Formula	Case	Theory	Remark	Result
Mg-for-Mo substitution at the CSL interface of tetragonal MoSi2(110) and TiN(111) (Ti-terminated)	one solute atom per 0.71 nm², matched at 4:9 surface cells, rotated by 0.1°, TiN strained by 0.9% and 0.6%	RPBE	the same calculation in r2SCAN missed its lab check; an idealized interface, with no sites tried inside the TiN; the conductor would break within itself first	Rice-Wang ΔW_sep per solute, solute retained on the cleaved MoSi2 surface (< 0 embrittling) -1.51 eV
O_N at the Σ5 (210)[001] symmetrical tilt grain boundary in B1 TiN	one solute atom per 0.80 nm²	r²SCAN	not checked against measurements	ΔW_sep per solute atom (Rice-Wang), solute at the most stable site of either fracture surface, negative for embrittlement -0.38 eV; ΔW_sep per unit area with the solute on its preferred fracture surface, at the most stable site -0.08 J m⁻²; E(solute at its most stable site on either fracture surface) − E(solute substituted in bulk TiN) -0.69 eV
substitutional Zn on Cu sites at the (112)[1-10] symmetric tilt grain boundary of θ-phase CuAl2	one solute atom per 0.83 nm²	PBEsol	not checked against measurements; the fracture surfaces are metastable	Rice-Wang change in work of separation per solute atom, solute left in its as-cleaved position (negative if embrittling) -0.21 eV
Cl-for-Ti substitutional defect at the coincidence heterointerface between C54 TiSi2(001) and N-terminated TiN(111)	one solute atom per 1.38 nm², matched at 7:19 surface cells, rotated by 4.2°, TiN strained by -3.1% and -3.6%, with a the shortest axis and c the longest	PBEsol	the same calculation in r2SCAN missed its lab check; an idealized interface, with no sites tried inside the TiN; the fracture surfaces are metastable; a lower, rearranged form isn't counted; may depend strongly on the coverage; the conductor would break within itself first	Rice-Wang ΔW_sep per solute, solute retained on the cleaved TiSi2 surface (< 0 embrittling) -4.41 eV
substitutional W on Ru sites at the RuAl(110)/3C-SiC(111) interface (Si-terminated SiC)	one solute atom per 1.64 nm², matched at 13:20 surface cells, rotated by 16.1°, SiC strained by 0.8% and -1.3%	RPBE	the same calculation in r2SCAN missed its lab check; an idealized interface, with no sites tried inside the SiC	Rice-Wang ΔW_sep per solute, solute retained on the cleaved RuAl surface (< 0 embrittling) -0.71 eV
Zr segregant at the coincidence interface between Mo(110) and β-Si3N4(0001)	one solute atom per 1.05 nm², matched at 15:2 surface cells, rotated by 19.5°, Si3N4 strained by 3.6% and 1.5%	PBEsol	the same calculation in r2SCAN missed its lab check; an idealized interface, with no sites tried inside the Si3N4; the fracture surfaces are metastable	effect of solute on work of separation, per solute atom, Rice-Wang (positive = cohesion-enhancing, negative = embrittling), Mo-side fracture surface carrying the solute 0.39 eV
Co at the coherent Rh(111)/Ru(0001) interface	one solute atom per 0.75 nm², matched at 1:1 surface cells, rotated by 0°, Ru strained by -0.6% and -0.6%	r²SCAN	this method missed its lab check; an idealized interface, with no sites tried inside the Ru; the host has moments that may be an artifact; the conductor would break within itself first	effect of solute on work of separation, per solute atom, Rice-Wang (positive = cohesion-enhancing, negative = embrittling), Rh-side fracture surface carrying the solute -0.31 eV; ΔW_sep (solute on the Rh fracture surface) -0.07 J m⁻²
Ge segregant at the N-terminated Rh(111)/TiN(111) coincidence interface	one solute atom per 1.00 nm², matched at 16:13 surface cells, rotated by 13.9°, TiN strained by -0.4% and -0.4%	RPBE	the same calculation in r2SCAN missed its lab check; an idealized interface, with no sites tried inside the TiN	Rice-Wang ΔW_sep per solute, solute retained on the cleaved TiN surface (< 0 embrittling) -0.34 eV
copper at the coincidence-lattice interface between Rh(111) and the N-terminated (000-1) face of wurtzite-structure AlN	one solute atom per 0.75 nm², matched at 4:3 surface cells, rotated by 30°, AlN strained by -0.1% and -0.1%	RPBE	the same calculation in r2SCAN missed its lab check; an idealized interface, with no sites tried inside the AlN; includes a transfer of charge that parted faces wouldn't have	Rice-Wang ΔW_sep per solute, solute retained on the cleaved AlN surface (< 0 embrittling) -0.06 eV
Mn_Ir substitutional defect at the coincidence-site interface of IrAl(110) and Ta-terminated WC-structured TaN(0001)	one solute atom per 1.14 nm², matched at 9:16 surface cells, rotated by 5.9°, TaN strained by -0.4% and -4.2%	r²SCAN	this method missed its lab check; an idealized interface, with no sites tried inside the TaN; the host has moments that may be an artifact; the conductor would break within itself first	Rice-Wang ΔW_sep per solute, solute retained on the cleaved IrAl surface (< 0 embrittling) -0.80 eV; ΔW_sep (solute on the IrAl fracture surface) -0.11 J m⁻²
hydrogen at the coincidence-lattice interface between Cu(111) and the N-terminated (000-1) face of wurtzite-structure AlN	one solute atom per 0.72 nm², matched at 13:9 surface cells, rotated by 13.9°, AlN strained by -2.2% and -2.2%	RPBE	the same calculation in r2SCAN missed its lab check; an idealized interface, with no sites tried inside the AlN; the cell's two interfaces act on each other across the thin layer; the fracture surfaces are metastable; the conductor would break within itself first	effect of solute on work of separation, per solute atom, Rice-Wang (positive = cohesion-enhancing, negative = embrittling), Cu-side fracture surface carrying the solute 0.59 eV
O at the coincidence interface of Ru(0001) with β-Si3N4(0001)	one solute atom per 1.58 nm², matched at 25:3 surface cells, rotated by 30°, Si3N4 strained by 2.6% and 2.6%	RPBE	the same calculation in r2SCAN missed its lab check; an idealized interface, with no sites tried inside the Si3N4; the fracture surfaces are metastable; includes a transfer of charge that parted faces wouldn't have	Rice-Wang ΔW_sep per solute, solute retained on the cleaved Si3N4 surface (< 0 embrittling) 0.66 eV
Ag segregant at the Ta-terminated Rh(111)/WC-type TaN(0001) coincidence interface	one solute atom per 1.00 nm², matched at 16:13 surface cells, rotated by 13.9°, TaN strained by 1.5% and 1.5%	RPBE	the same calculation in r2SCAN missed its lab check; an idealized interface, with no sites tried inside the TaN; the conductor would break within itself first	Rice-Wang ΔW_sep per solute, solute retained on the cleaved TaN surface (< 0 embrittling) -1.39 eV
Nb solute at the Σ5(310)[001] STGB in fcc Ir	one solute atom per 0.94 nm²	RPBE	only its sign in r2SCAN was checked against measurements	ΔW_sep per solute atom (Rice-Wang), solute at the most stable site of either fracture surface, negative for embrittlement 0.03 eV
Sb substituting for Si at the coincidence interface of C54 TiSi2(001) with two sheets of graphene	one solute atom per 0.59 nm², matched at 1:4 surface cells, rotated by 0.1°, graphene strained by -2.8% and -3.4%, with a the shortest axis and c the longest	r2SCAN+rVV10	the same calculation in r2SCAN missed its lab check; an idealized interface, with no sites tried inside the graphene; the fracture surfaces are metastable	Rice-Wang ΔW_sep per solute, solute retained on the cleaved TiSi2 surface (< 0 embrittling) -0.15 eV; ΔW_sep (solute on the TiSi2 fracture surface) -0.04 J m⁻²
Zn at the coincidence interface of Mo(110) with TiN(001)	one solute atom per 0.84 nm², matched at 12:10 surface cells, rotated by 26.2°, TiN strained by -1.9% and -4.1%	RPBE	the same calculation in r2SCAN missed its lab check; an idealized interface, with no sites tried inside the TiN; the fracture surfaces are metastable	effect of solute on work of separation, per solute atom, Rice-Wang (positive = cohesion-enhancing, negative = embrittling), Mo-side fracture surface carrying the solute -1.64 eV
N at the coincidence interface of Mo(110) with two sheets of graphene	one solute atom per 1.12 nm², matched at 16:22 surface cells, rotated by 6.2°, graphene strained by -0.1% and -2.6%	rev-vdW-DF2	the same calculation in r2SCAN missed its lab check; an idealized interface, with no sites tried inside the graphene	per-solute change in Griffith work of fracture with the solute retained on the graphene surface (Rice-Wang theory, negative if embrittling) 5.02 eV
tungsten at the coincidence interface joining Ir(111) to bcc Ta(110)	one solute atom per 0.77 nm², matched at 6:5 surface cells, rotated by 19.5°, Ta strained by 0.8% and -1.3%	RPBE	the same calculation in r2SCAN missed its lab check; an idealized interface, with no sites tried inside the Ta; the conductor would break within itself first	effect of solute on work of separation, per solute atom, Rice-Wang (positive = cohesion-enhancing, negative = embrittling), Ir-side fracture surface carrying the solute -0.47 eV
Mg on the Sc site at the Σ11 (113)[1-10] symmetric tilt grain boundary in L1_2 Al3Sc	one solute atom per 1.11 nm²	RPBE	not checked against measurements	ΔW_sep per solute atom (Rice-Wang), solute at the most stable site of either fracture surface, negative for embrittlement -0.50 eV
S at the (21-31) twin boundary in hcp Ru	one solute atom per 0.93 nm²	PBEsol	only its sign in r2SCAN was checked against measurements	Rice-Wang change in work of separation per solute atom, solute left in its as-cleaved position (negative if embrittling) -2.27 eV
Mn substituting for Mo at the coincidence interface of tetragonal MoSi2(110) with Si-terminated 3C-SiC(111)	one solute atom per 0.71 nm², matched at 4:9 surface cells, rotated by 0.1°, SiC strained by -2% and -2.3%	PBEsol	the same calculation in r2SCAN missed its lab check; an idealized interface, with no sites tried inside the SiC	Rice-Wang ΔW_sep per solute, solute retained on the cleaved MoSi2 surface (< 0 embrittling) 0.44 eV
Rh at the Σ7 (321)/[-111] symmetric tilt GB in bcc Mo	one solute atom per 0.93 nm²	PBEsol	only its sign in r2SCAN was checked against measurements	ΔW_sep per solute atom (Rice-Wang), solute at the most stable site of either fracture surface, negative for embrittlement -0.07 eV
arsenic segregated at the Cu(111)∥Ru(0001) coincidence interface	one solute atom per 0.72 nm², matched at 13:12 surface cells, rotated by 16.1°, Ru strained by -2.7% and -2.7%	PBEsol	the same calculation in r2SCAN missed its lab check; an idealized interface, with no sites tried inside the Ru; the conductor would break within itself first	effect of solute on work of separation, per solute atom, Rice-Wang (positive = cohesion-enhancing, negative = embrittling), Ru-side fracture surface carrying the solute -1.47 eV
chlorine at the coincidence-lattice interface between Ru(0001) and the N-terminated (000-1) face of wurtzite-structure AlN	one solute atom per 0.76 nm², matched at 4:3 surface cells, rotated by 30°, AlN strained by 0.5% and 0.5%	PBEsol	the same calculation in r2SCAN missed its lab check; an idealized interface, with no sites tried inside the AlN; includes a transfer of charge that parted faces wouldn't have	Rice-Wang ΔW_sep per solute, solute retained on the cleaved AlN surface (< 0 embrittling) -2.94 eV
Co substituting for Al at the Σ7 (321)[-111] symmetric tilt grain boundary in CsCl-type NiAl	one solute atom per 0.92 nm²	r²SCAN	not checked against measurements	ΔW_sep per solute atom (Rice-Wang), solute at the most stable site of either fracture surface, negative for embrittlement 0.29 eV; ΔW_sep per unit area with the solute on its preferred fracture surface, at the most stable site 0.05 J m⁻²; E(solute at its most stable site on either fracture surface) − E(solute substituted in bulk NiAl) 0.00 eV
zirconium at the coincidence interface of iridium (111) with silicon-terminated 3C-SiC(111)	one solute atom per 0.77 nm², matched at 4:3 surface cells, rotated by 30°, SiC strained by 1.9% and 1.9%	RPBE	the same calculation in r2SCAN missed its lab check; an idealized interface, with no sites tried inside the SiC; the conductor would break within itself first	effect of solute on work of separation, per solute atom, Rice-Wang (positive = cohesion-enhancing, negative = embrittling), Ir-side fracture surface carrying the solute 0.34 eV
Mn_Si at the coincidence-site-lattice interface between Si-terminated NiSi2(111) and Ti-terminated TiN(111)	one solute atom per 0.88 nm², matched at 7:12 surface cells, rotated by 10.9°, TiN strained by -2.8% and -2.8%	PBEsol	the same calculation in r2SCAN missed its lab check; an idealized interface, with no sites tried inside the TiN; the conductor would break within itself first	Rice-Wang ΔW_sep per solute, solute retained on the cleaved NiSi2 surface (< 0 embrittling) 0.52 eV
Al on the Mo site at the (103)[010] symmetric tilt grain boundary in C11b MoSi2	one solute atom per 0.99 nm²	r²SCAN	not checked against measurements	ΔW_sep per solute atom (Rice-Wang), solute at the most stable site of either fracture surface, negative for embrittlement -2.70 eV; ΔW_sep per unit area with the solute on its preferred fracture surface, at the most stable site -0.44 J m⁻²; E(solute at its most stable site on either fracture surface) − E(solute substituted in bulk MoSi2) -3.22 eV
Ag substituting for Ru at the Σ3 (111)[1-10] symmetric tilt grain boundary in RuAl with the CsCl structure	one solute atom per 0.62 nm²	r²SCAN	not checked against measurements; the fracture surfaces are metastable	ΔW_sep per solute atom (Rice-Wang), solute at the most stable site of either fracture surface, negative for embrittlement -2.07 eV; ΔW_sep per unit area with the solute on its preferred fracture surface, at the most stable site -0.54 J m⁻²; E(solute at its most stable site on either fracture surface) − E(solute substituted in bulk RuAl) -1.77 eV
Mo substituting for Al at the coincidence interface of NiAl(110) with N-terminated wurtzite AlN(000-1)	one solute atom per 0.93 nm², matched at 8:11 surface cells, rotated by 12.4°, AlN strained by 3.7% and -2.7%	RPBE	the same calculation in r2SCAN missed its lab check; an idealized interface, with no sites tried inside the AlN; the conductor would break within itself first	Rice-Wang ΔW_sep per solute, solute retained on the cleaved NiAl surface (< 0 embrittling) -0.05 eV
fluorine at the coincidence-lattice interface between Ir(111) and the N-terminated (000-1) face of wurtzite-structure AlN	one solute atom per 0.77 nm², matched at 4:3 surface cells, rotated by 30°, AlN strained by 1% and 1%	PBEsol	the same calculation in r2SCAN missed its lab check; an idealized interface, with no sites tried inside the AlN; a lower, rearranged form isn't counted; a lower, rearranged form on a fracture surface isn't counted; the fracture surfaces are metastable	effect of solute on work of separation, per solute atom, Rice-Wang (positive = cohesion-enhancing, negative = embrittling), Ir-side fracture surface carrying the solute -1.66 eV
Al_Ta substitutional defect at the (10-12) twin boundary in WC-type TaN	one solute atom per 0.69 nm²	PBEsol	not checked against measurements	ΔW_sep per solute atom (Rice-Wang), solute at the most stable site of either fracture surface, negative for embrittlement -1.99 eV